- clean α-Al₂O₃(0001), surface Al atom (bonded to 3 O, and to F of the adsorbate; 0.4 Å above the adsorbate-free surface's top heavy atom) beside intact adsorbed SiF2, coverage 0.73 per nm²: r2SCAN ΔSCF on r2SCAN+rVV10 geometries (remark: its lab check passed, but had no case like this; partly dissociated, with a bond stretched by over 18%; its calibration, in a metal, may not carry over; at best metastable, as a reacted form is lower) EB(Al 2p3/2) (adsorbate-free surface E_vac = 0, calibrated to one experimental line) 79.42 eV